- B2 HfRu [Pm-3m]: CHGNet 0.3.0 (machine-learned potential) B_0 206 GPa